Task: estimate the DFT-r2SCAN result for Ba₃SrCa₄ (Pmn2₁).
Answer: mass density 2.60 g cm⁻³

Task: estimate the DFT-r2SCAN result for Cu2AgAl2 (P4/mbm) (remark: elastically unstable).
Answer: mass density 6.77 g cm⁻³

Task: estimate the r2SCAN+rVV10 result for ScCl (scandium monochloride) (R3̄m).
Answer: mass density 2.91 g cm⁻³

Q: What does DFT-r2SCAN give for MgCo₄B₄ (P4₂/nmc)?
A: The mass density is 6.23 g cm⁻³.